Computed values

tetragonal Na₂Mg₃P₂S [P4/mmm, #123] by PBEsol => density of states within about 0.2 eV of the Fermi energy 0.193 states/eV per atom
orthorhombic ordered Hf₀.₅Zr₀.₅TaSi₂ [Pmm2, #25], (001) biaxial strain, ε = +2% by r2SCAN => density of states within about 0.2 eV of the Fermi energy 0.385 states/eV per atom, energy relative to the unstrained structure 8.842 meV per atom, mean in-plane stress (negative in compression) 4.356 GPa
A15 V3Si [Pm-3n], -1% biaxial strain in the (111) plane by AM05 => density of states within about 0.2 eV of the Fermi energy 1.441 states/eV per atom, energy relative to the unstrained structure 1.970 meV per atom, mean in-plane stress (negative in compression) -2.885 GPa
Ta3Ge4Si2 [C222] by r2SCAN => density of states within about 0.2 eV of the Fermi energy 0.348 states/eV per atom
rhombohedral FeNi₃ [R3̄m, #166] by PBE => density of states within about 0.2 eV of the Fermi energy 1.167 states/eV per atom, avg. Fermi velocity vF 2.798 10⁵ m/s, near-EF spin polarization -68.67 %, highest spin magnetic moment among all atomic sites 2.509 μB [experiment: FeNi3 (Cu3Au type (L1_2), Pm-3m): ordered moment 2.97 μB (for Fe, 298 K, neutron diffraction and magnetization)]
beta-NiZn [Pm-3m] by PBEsol => density of states within about 0.2 eV of the Fermi energy 0.575 states/eV per atom, avg. Fermi velocity vF 4.550 10⁵ m/s
orthorhombic Ir₃Pt₂CoFe₂ [Pmm2, #25], (010) biaxial strain, ε = -2% by PBEsol => density of states within about 0.2 eV of the Fermi energy 1.126 states/eV per atom, near-EF spin polarization 0.00 %, highest spin magnetic moment among all atomic sites 2.775 μB, energy relative to the unstrained structure 14.85 meV per atom, mean in-plane stress (negative in compression) -9.071 GPa
rhombohedral In₃Au₂Pd [R3m, #160], at a pressure of 4 GPa by PBE => density of states within about 0.2 eV of the Fermi energy 0.399 states/eV per atom
Ga3SbS4 [I4/mmm], -1.5% biaxial strain in the (001) plane by PBE (remark: doubtful) => density of states within about 0.2 eV of the Fermi energy 0.456 states/eV per atom
MoPt5 [Cm], +2% biaxial strain in the (001) plane by LDA => density of states within about 0.2 eV of the Fermi energy 0.945 states/eV per atom, energy relative to the unstrained structure 11.32 meV per atom, mean in-plane stress (negative in compression) 5.973 GPa
B2 YZn by PBE => density of states within about 0.2 eV of the Fermi energy 1.128 states/eV per atom, avg. Fermi velocity vF 3.048 10⁵ m/s
cubic ReO₃, at a pressure of 5 GPa by optB88-vdW (remark: doubtful) => density of states within about 0.2 eV of the Fermi energy 0.216 states/eV per atom
hexagonal SnAgAu₂ [P6̄m2, #187], (0001) biaxial strain, ε = -2% by PBE => density of states within about 0.2 eV of the Fermi energy 0.421 states/eV per atom
monoclinic NbTaN [Cm, #8], (001) biaxial strain, ε = -0.8% by LDA => density of states within about 0.2 eV of the Fermi energy 0.366 states/eV per atom
tetragonal AsGa₂AlN₄ [P4̄2m, #111] by PBEsol => density of states within about 0.2 eV of the Fermi energy 0.164 states/eV per atom
tetragonal Zn₄As₂S [P4/mmm, #123] by PBE => density of states within about 0.2 eV of the Fermi energy 0.310 states/eV per atom
cubic MgCe [Pm3̄m, #221], +1.6% axial strain in the [001] direction by PBE (remark: doubtful) => density of states within about 0.2 eV of the Fermi energy 2.861 states/eV per atom
rhombohedral AlAg₃O₃ [R32, #155] by r2SCAN (remark: doubtful: the average over energy may be far from the value at the Fermi level itself, and can even change the other way) => density of states within about 0.2 eV of the Fermi energy 0.349 states/eV per atom
monoclinic Sn₂CuGeO₄ [Cm, #8] by rev-vdW-DF2 => density of states within about 0.2 eV of the Fermi energy 0.454 states/eV per atom, near-EF spin polarization -7.42 %, highest spin magnetic moment among all atomic sites 0.198 μB
orthorhombic MoNb₂Ta₂C₅ [Imm2, #44] by BLYP => density of states within about 0.2 eV of the Fermi energy 0.439 states/eV per atom
WMoC2 [P63/mmc], +1.5% biaxial strain in the (0001) plane by PBE => density of states within about 0.2 eV of the Fermi energy 0.315 states/eV per atom
Ba2HgCuO4 [P4/mmm], +1.6% biaxial strain in the (100) plane by optB88-vdW => density of states within about 0.2 eV of the Fermi energy 0.089 states/eV per atom
monoclinic Nb₃Ti₂N₅ [C2/m, #12], +1% axial strain in the [100] direction by r2SCAN => density of states within about 0.2 eV of the Fermi energy 0.404 states/eV per atom, energy relative to the unstrained structure 0.518 meV per atom, stress along the uniaxial loading direction (positive for tension) 2.206 GPa
tetragonal WSe₃ [P4/nmm, #129] by revPBE (remark: doubtful) => density of states within about 0.2 eV of the Fermi energy 0.325 states/eV per atom
Ge2SiC [P-4m2], -1% biaxial strain in the (100) plane by PBEsol => density of states within about 0.2 eV of the Fermi energy 0.072 states/eV per atom, energy relative to the unstrained structure 2.382 meV per atom, mean in-plane stress (negative in compression) -2.262 GPa
WCrCN [I-4m2], at 6 GPa by PBEsol => density of states within about 0.2 eV of the Fermi energy 0.635 states/eV per atom, near-EF spin polarization 19.97 %, highest spin magnetic moment among all atomic sites 1.683 μB
orthorhombic NiPtSi₂ [Pmn2₁, #31], +2.25% [010] uniaxial strain, lateral dimensions fixed by PBE => density of states within about 0.2 eV of the Fermi energy 0.302 states/eV per atom, energy relative to the unstrained structure 5.181 meV per atom, stress along the uniaxial loading direction (positive for tension) 5.276 GPa
GeBiGaTe₄, two-dimensional (2D) nanosheet by r2SCAN => density of states within about 0.2 eV of the Fermi energy 0.348 states/eV per atom
hexagonal In₂MgSbP [P6₃mc, #186] by PBE => density of states within about 0.2 eV of the Fermi energy 0.218 states/eV per atom
HfTi2NiSi4 [Pm] by PBEsol => density of states within about 0.2 eV of the Fermi energy 0.579 states/eV per atom
beta-tin Si [I41/amd], -1% biaxial strain in the (001) plane by GFN1-xTB (tight binding) => density of states within about 0.2 eV of the Fermi energy 0.529 states/eV per atom, avg. Fermi velocity vF 7.916 10⁵ m/s, energy relative to the unstrained structure 1.314 meV per atom, mean in-plane stress (negative in compression) -1.528 GPa
Pd4SiGe3 [Pm] by LDA => density of states within about 0.2 eV of the Fermi energy 0.240 states/eV per atom